DFT results

The (11-20) surface of LiCrSSe (R3m) (5.4 Å film) was studied in vdW-DF-cx, where its largest on-site spin moment equals 3.187 μB.
Within rev-vdW-DF2, a 2D sheet of Sb2Se2Te (R3m) (number of layers: 2) is found to have a mean NN distance of 2.928 Å, a vertical distance between the top and bottom atoms of 16.76 Å and an average interlayer distance d of 9.762 Å.
C3MoSi2 (Imm2) was studied in r²SCAN (remark: doubtful: it includes the strain energy of another functional's geometry), where its enthalpy of formation equals 0.17 eV per atom.
The (11-20) surface of Al3P2As (P3m1) (9.8 Å film) was studied in GGA-PBEsol, where its ionization potential equals 5.57 eV.